[r²SCAN on HSE06 geometries] ferroelectric orthorhombic HfO₂, defect pair of a La atom occupying a Hf lattice site and a Ta atom occupying a Hf lattice site, charge -1, spin 1/2, about C1 symmetry, nucleus: O with 1 Ta at 2.13 Å and 3 Hf at 2.14 to 2.23 Å, 2.13 Å from the atom with the most spin (remark: the electron may be partly the host's own; in a test radical the isotropic part was over 25% off the all-electron value): isotropic ¹⁷O hyperfine coupling a = -4.56 MHz, axial ¹⁷O hyperfine coupling b (A∥ = a + 2b) = -3.76 MHz